Simulation summary

Formula; Case; Theory; Remark; ²H quadrupole coupling C_Q (eQV_zz/h) [MHz]; η (EFG)
amorphous In-Ga mixed oxide with a molar In-to-Ga ratio of 1:1; "H atom (of a hydroxyl; nearest O at 0.977 and 1.90 Å; its O has Ga at 1.92 Å (which has 4 O), Ga at 1.98 Å (4 O)) at interstitial H (charge +1; as a hydroxyl; nearest metals Ga at 2.4 Å, Ga at 2.5 Å, Ga at 2.5 Å, Ga at 2.6 Å and In at 3.2 Å)"; HSE06 on r²SCAN geometries; "such values missed their lab check, which had only other elements; a learned potential made the glass"; 0.257; 0.07
amorphous indium gallium zinc oxide with an atomic ratio of In:Ga:Zn = 5:1:6; "H atom (neighbours Zn at 1.60 Å (which has 3 O), In at 1.96 Å (4 O); nearest O at 2.53 and 2.81 Å) at an O vacancy holding one H (charge -1; as H on metal; the missing O was bonded to 3 In and 1 Zn; nearest metals Zn at 1.7 Å, In at 1.9 Å, In at 2.7 Å, Zn at 3.1 Å and In at 3.2 Å)"; LAK on r²SCAN geometries; "such values missed their lab check, which had only other elements; a learned potential made the glass; metals trap two of the electrons, and in HSE06 such forms are almost never as stable as charge +1"; 0.083; 0.06
amorphous indium gallium zinc oxide with an atomic ratio of In:Ga:Zn = 2:1:1; "H atom (neighbours Ga at 1.59 Å (which has 4 O), Zn at 2.00 Å (2 O); nearest O at 2.38 and 2.50 Å) at an O vacancy holding one H (charge -1; as H on metal; the missing O was bonded to 1 In, 1 Ga and 1 Zn; nearest metals Zn at 1.5 Å, Ga at 1.8 Å, In at 2.0 Å, Ga at 2.7 Å and Zn at 3.5 Å)"; DFT-r2SCAN; "such values missed their lab check, which had only other elements; a learned potential made the glass; the structure isn't a minimum in HSE06; it may ionize in a larger cell; metals trap two of the electrons, and in HSE06 such forms are almost never as stable as charge +1"; 0.077; 0.02
amorphous indium gallium zinc oxide with an atomic ratio of In:Ga:Zn = 2:1:2; "H atom (of a hydroxyl; nearest O at 0.989 and 1.76 Å; its O has Ga at 1.92 Å (which has 4 O), In at 2.15 Å (6 O)) at an O vacancy holding two H (charge +2; as one H on metal and a hydroxyl; the missing O was bonded to 1 In, 1 Ga and 1 Zn; nearest metals Ga at 1.7 Å, In at 2.3 Å, Zn at 2.4 Å, In at 3.3 Å and Zn at 3.4 Å)"; HSE06 on r²SCAN geometries; "such values missed their lab check, which had only other elements; a learned potential made the glass"; 0.220; 0.09
amorphous indium gallium zinc oxide with an atomic ratio of In:Ga:Zn = 1:4:1; "H atom (neighbours Zn at 1.79 Å (which has 3 O), In at 1.90 Å (5 O); nearest O at 2.48 and 2.63 Å) at an O vacancy holding one H (charge -1; as H on metal; the missing O was bonded to 1 In, 1 Ga and 1 Zn; nearest metals Ga at 1.5 Å, In at 1.8 Å, Zn at 2.3 Å, In at 3.4 Å and Ga at 3.6 Å)"; HSE06 on r²SCAN geometries; "such values missed their lab check, which had only other elements; a learned potential made the glass; metals trap two of the electrons, and in HSE06 such forms are almost never as stable as charge +1"; 0.038; 0.81
amorphous Ga-Zn mixed oxide with a molar Ga-to-Zn ratio of 1:5; "H atom (of a hydroxyl; nearest O at 0.992 and 1.59 Å; its O has Zn at 2.01 Å (which has 4 O), Zn at 2.04 Å (4 O), Zn at 2.11 Å (4 O)) at interstitial H (charge -1; as a hydroxyl; nearest metals Zn at 2.4 Å, Ga at 2.4 Å, Zn at 2.5 Å, Zn at 2.7 Å and Zn at 2.7 Å)"; HSE06 on r²SCAN geometries; "such values missed their lab check, which had only other elements; a learned potential made the glass; metals trap two of the electrons, and in HSE06 such forms are almost never as stable as charge +1; includes a lasting rearrangement of the glass"; 0.202; 0.01
amorphous In-Ga mixed oxide with a molar In-to-Ga ratio of 1:2; "H atom (neighbours Ga at 1.53 Å (which has 4 O); nearest O at 2.72 and 2.86 Å) at an O vacancy holding two H (charge 0; as two H on metals; the missing O was bonded to 2 In and 1 Ga; nearest metals Ga at 1.9 Å, Ga at 2.7 Å, In at 2.9 Å, Ga at 3.2 Å and In at 3.3 Å)"; DFT-r2SCAN; "such values missed their lab check, which had only other elements; a learned potential made the glass"; 0.080; 0.02
amorphous In-Ga oxide (In:Ga = 3:1); "H atom (neighbours In at 1.85 Å (which has 5 O), In at 1.95 Å (5 O); nearest O at 2.49 and 2.63 Å; H at 2.08 Å) at an O vacancy holding two H (charge 0; as two H on metals; the missing O was bonded to 3 In and 1 Ga; nearest metals Ga at 2.1 Å, In at 2.2 Å, In at 2.2 Å, In at 2.3 Å and In at 3.6 Å)"; LAK on r²SCAN geometries; "such values missed their lab check, which had only other elements; a learned potential made the glass"; 0.073; 0.04